First-principles data

Compound, Symmetry, System, Theory, Result
As2Pd, I4/mmm, -, vdW-DF-C09, mean density of states in a window of roughly ±0.2 eV centred on EF 0.434 states/eV per atom; average band velocity magnitude at EF 7.631 10⁵ m/s
cubic cesium germanium tribromide, -, -, DFT (PBEsol), theoretical energy gap 0.3 eV
PbCdSSe, R3m, "ε_[0001] = -2%, uniaxial", DFT (PBEsol), strain energy per atom 1.649 meV atom⁻¹; tension-positive uniaxial stress -1.097 GPa
LaBi₂, Cmmm, -, DFT (PBE), mean density of states in a window of roughly ±0.2 eV centred on EF 0.528 states/eV per atom